When CaNb2O4 (space group Pbcm) is calculated with G0W0 from r2SCAN (with r2SCAN's spin-orbit coupling added), the computed least direct gap by G0W0 with spin-orbit coupling is 2.35 eV and the computed excess of the least direct gap over the band gap by G0W0 with spin-orbit coupling is 0.26 eV.

When Zn2NCl (space group Pna21) is calculated with G0W0 from r2SCAN (with r2SCAN's spin-orbit coupling added), the computed least direct gap by G0W0 with spin-orbit coupling is 4.12 eV and the computed excess of the least direct gap over the band gap by G0W0 with spin-orbit coupling is 0.00 eV.

We ran G0W0 from r2SCAN (with r2SCAN's spin-orbit coupling added) on SrPb2B2O6 (space group P-3) and found that its computed least direct gap by G0W0 with spin-orbit coupling is 5.45 eV and its computed excess of the least direct gap over the band gap by G0W0 with spin-orbit coupling is 0.15 eV.

When BaMgF4 (space group Cmc21) is calculated with G0W0 from r2SCAN (with r2SCAN's spin-orbit coupling added), the computed least direct gap by G0W0 with spin-orbit coupling is 11.55 eV and the computed excess of the least direct gap over the band gap by G0W0 with spin-orbit coupling is 0.00 eV.

We ran G0W0 from r2SCAN (with r2SCAN's spin-orbit coupling added) on Ba2YTaO6 (space group Fm-3m) and found that its computed least direct gap by G0W0 with spin-orbit coupling is 5.45 eV and its computed excess of the least direct gap over the band gap by G0W0 with spin-orbit coupling is 0.00 eV.

We ran G0W0 from r2SCAN (with r2SCAN's spin-orbit coupling added) on SnZnAsP (space group I212121) and found that its computed least direct gap by G0W0 with spin-orbit coupling is 1.15 eV and its computed excess of the least direct gap over the band gap by G0W0 with spin-orbit coupling is 0.00 eV.

When ScInB2O6 (space group R-3) is calculated with G0W0 from r2SCAN (with r2SCAN's spin-orbit coupling added), the computed least direct gap by G0W0 with spin-orbit coupling is 7.14 eV and the computed excess of the least direct gap over the band gap by G0W0 with spin-orbit coupling is 0.32 eV.

We ran G0W0 from r2SCAN (with r2SCAN's spin-orbit coupling added) on Tl2Re3S6 (thallium rhenium sulfide) (space group C2/c) and found that its computed least direct gap by G0W0 with spin-orbit coupling is 2.02 eV and its computed excess of the least direct gap over the band gap by G0W0 with spin-orbit coupling is 0.13 eV.

We ran G0W0 from r2SCAN (with r2SCAN's spin-orbit coupling added) on pyrite-type MgTe2 (space group Pa-3) and found that its computed least direct gap by G0W0 with spin-orbit coupling is 2.10 eV and its computed excess of the least direct gap over the band gap by G0W0 with spin-orbit coupling is 0.00 eV.

We ran G0W0 from r2SCAN (with r2SCAN's spin-orbit coupling added) on Al4ZnAs4Se (space group R3m) and found that its computed least direct gap by G0W0 with spin-orbit coupling is 2.61 eV and its computed excess of the least direct gap over the band gap by G0W0 with spin-orbit coupling is 0.24 eV.

We ran G0W0 from r2SCAN (with r2SCAN's spin-orbit coupling added) on TaTe4I (space group P-1) and found that its computed least direct gap by G0W0 with spin-orbit coupling is 0.60 eV and its computed excess of the least direct gap over the band gap by G0W0 with spin-orbit coupling is 0.02 eV.

When CaGeN2 (space group I-42d) is calculated with G0W0 from r2SCAN (with r2SCAN's spin-orbit coupling added), the computed least direct gap by G0W0 with spin-orbit coupling is 4.26 eV and the computed excess of the least direct gap over the band gap by G0W0 with spin-orbit coupling is 0.00 eV.

When chalcopyrite MgSnAs2 (space group I-42d) is calculated with G0W0 from r2SCAN (with r2SCAN's spin-orbit coupling added), the computed least direct gap by G0W0 with spin-orbit coupling is 1.37 eV and the computed excess of the least direct gap over the band gap by G0W0 with spin-orbit coupling is 0.00 eV.

We ran G0W0 from r2SCAN (with r2SCAN's spin-orbit coupling added) on La3CI5 (space group P-1) and found that its computed least direct gap by G0W0 with spin-orbit coupling is 0.82 eV and its computed excess of the least direct gap over the band gap by G0W0 with spin-orbit coupling is 0.10 eV.

We ran G0W0 from r2SCAN (with r2SCAN's spin-orbit coupling added) on KLaTe2 (space group R-3m) and found that its computed least direct gap by G0W0 with spin-orbit coupling is 3.18 eV and its computed excess of the least direct gap over the band gap by G0W0 with spin-orbit coupling is 0.70 eV.